Within PET-OMAD-S (machine-learned potential), monoclinic ordered Hf0.25Zr0.25Ti0.5Si2 (Cm, no. 8) (+0.5% equibiaxial strain in (001)) is found to have an energy relative to the unstrained cell of 0.642 meV/atom and a mean in-plane stress, positive in tension of 1.395 GPa. Within DFT-PBEsol, rhombohedral ordered RuGe0.25Si0.75 (R3, no. 146) ((0001) biaxial strain, ε_∥ = +3%, ε_⊥ = 0) is found to have an energy relative to the unstrained cell of 35.86 meV/atom and a mean in-plane stress, positive in tension of 13.53 GPa. Within PW91, alpha-LiGaO2 (R-3m) (-1% uniaxial strain along [0001]) is found to have an energy relative to the unstrained cell of 0.585 meV/atom and a uniaxial stress, positive in tension of -2.002 GPa. Within PW91, tetragonal ordered Hf0.25Zr0.75O2 (P-4m2, no. 115) (+1.5% equibiaxial strain in (001)) is found to have an energy relative to the unstrained cell of 8.051 meV/atom and a mean in-plane stress, positive in tension of 7.729 GPa.